Computed values

rev-vdW-DF2 run on PhEt adsorbed on Mo(110), PhEt: ethylbenzene finished: minimum adsorbate–surface C–Mo distance = 2.20 Å, longest carbon-carbon bond length in the adsorbate = 1.53 Å